fifth intermediate in the aqueous cleavage of the Si-N bond of Si(NH2)3-NHSiF3 (a cluster model of silicon nitride) by HF with H3O⁺, 3 further explicit waters, etchant at 1 mol/L, its parts already together, associative path; at this point: adduct | B3LYP-D4/C-PCM | Si–N distance to the leaving group 2.045 Å
amorphous InGaZnO_x (In/Ga/Zn molar ratio 3/1/1), O vacancy (charge +1; the missing O was bonded to 3 In; nearest metals In at 2.1 Å, In at 2.1 Å, In at 2.1 Å, Ga at 3.5 Å and In at 3.8 Å) | HSE06 on r2SCAN geometries (remark: not checked against measurements; a learned potential made the glass; this form is never the stable one in HSE06) | square root of the second central moment of the full EPR spectrum due to In, Ga and H hyperfine interactions 163.0 mT | overall ESR hyperfine broadening from In, Ga and H nuclei (standard deviation σ, single dominant nucleus excluded) 98.9 mT | participation ratio P of the spin distribution (~170-atom cell, whole cell = 1) 0.069
the gas-phase dissociation AlMe2(OMe)⁻ → AlMe2 + OCH3⁻ | ωB97M-V//ωB97X-D3(BJ) (remark: not checked against measurements; the ion is at best metastable) | dissociation energy (T = 0 K) 3.37 eV
Si DB backed by three N atoms near the interface of Si3N4 with the polar faces of Al0.25Ga0.75N, 5.1 Å into the amorphous Si3N4 from interface 2, the N face, (000-1), of Al0.25Ga0.75N against Si3N4, total charge 0, reaction: Si• + HF → Si-F + H | DFT (r2SCAN) (remark: one path at one site in one model; not checked against measurements) | ΔEFS vs. DB⁰ + HF(g) -0.66 eV | reaction energy for infinitely separated reactants and products -0.68 eV